{"formula": "Ta₅Ni", "sg": "C2/m, No. 12", "xc": "r²SCAN", "nearest neighbours (Ta–Ni) [Å]": 2.76, "nearest neighbours (Ta–Ta) [Å]": 2.78}
{"formula": "Cs₂Hg₆S₇", "sg": "P4₂nm, No. 102", "xc": "r2SCAN+rVV10", "nearest neighbours (Hg–S) [Å]": 2.37, "nearest neighbours (Cs–S) [Å]": 3.50}
{"formula": "Zn2Mn2Nb2O9", "sg": "P-3c1", "xc": "r2SCAN+U", "nearest neighbours (Nb–O) [Å]": 1.88, "nearest neighbours (Zn–O) [Å]": 1.99, "nearest neighbours (Mn–O) [Å]": 2.14}
{"formula": "La₂PdPtAl₂", "sg": "Pmc2₁, No. 26", "xc": "r²SCAN", "nearest neighbours (Pt–Al) [Å]": 2.58, "nearest neighbours (Pd–Al) [Å]": 2.60, "nearest neighbours (La–Pd) [Å]": 2.89, "nearest neighbours (La–Pt) [Å]": 2.92}
{"formula": "Ba₃Gd₂O₅Br₂", "sg": "I4/mmm, No. 139", "xc": "r²SCAN", "nearest neighbours (Gd–O) [Å]": 2.16, "nearest neighbours (Ba–O) [Å]": 2.76, "nearest neighbours (Gd–Br) [Å]": 3.17}
{"formula": "Tl₂MgGeCl₆", "sg": "R3̄, No. 148", "xc": "r2SCAN+rVV10", "nearest neighbours (Mg–Cl) [Å]": 2.49, "nearest neighbours (Ge–Cl) [Å]": 2.63, "nearest neighbours (Tl–Cl) [Å]": 3.20}
{"formula": "Co₂Ir", "sg": "Cmcm, No. 63", "xc": "r²SCAN", "nearest neighbours (Co–Co) [Å]": 2.55, "nearest neighbours (Co–Ir) [Å]": 2.56}
{"formula": "LiBaNpO₅", "sg": "C2/c, No. 15", "xc": "r²SCAN", "nearest neighbours (Np–O) [Å]": 1.94, "nearest neighbours (Li–O) [Å]": 2.01, "nearest neighbours (Ba–O) [Å]": 2.58}
{"formula": "Na₂Mn₂S₃", "sg": "C2/c, No. 15", "xc": "r²SCAN", "nearest neighbours (Mn–S) [Å]": 2.36, "nearest neighbours (Na–S) [Å]": 2.73}
{"formula": "SrLaSn", "sg": "P6₃/mmc, No. 194", "xc": "r²SCAN", "nearest neighbours (La–Sn) [Å]": 3.29, "nearest neighbours (Sr–Sr) [Å]": 3.60}
{"formula": "Hf₂Co₃Si₅", "sg": "Cmc2₁, No. 36", "xc": "r²SCAN", "nearest neighbours (Co–Si) [Å]": 2.22, "nearest neighbours (Hf–Co) [Å]": 2.50, "nearest neighbours (Hf–Si) [Å]": 2.70}
{"formula": "C₁₃H₁₆Cl₃NO₇", "sg": "P1̄, No. 2", "xc": "r2SCAN+rVV10", "nearest neighbours (H–N) [Å]": 1.01, "nearest neighbours (C–H) [Å]": 1.09, "nearest neighbours (C–O) [Å]": 1.21, "nearest neighbours (C–C) [Å]": 1.49, "nearest neighbours (C–Cl) [Å]": 1.77}